First-principles data

MgAlO4B (Pnma) / HSE / calculated smallest valence-to-conduction band separation at the same k-point: 6.46 eV
FeSi-type OsSi (P213), (210) surface / r²SCAN / surface energy γ: 2.5 J/m^2